First-principles data

- Ni3C (R-3c): rev-vdW-DF2 top of the phonon spectrum, neglecting LO/TO splitting 690 cm⁻¹, phonon zero-point energy 0.055 eV/atom, S_vib at 298 K per mole of formula units 96.3 J/(mol K)